Computed values

Crystal	Space group	Functional	Result
GeSiCl$_4$	Amm2, orthorhombic	DFT-HSE06	calculated minimum vertical gap between the valence and conduction bands 2.87 eV
RhIrTe$_2$	P$\bar{3}$m1, trigonal	r²SCAN+rVV10	calculated energy band gap 0.00 eV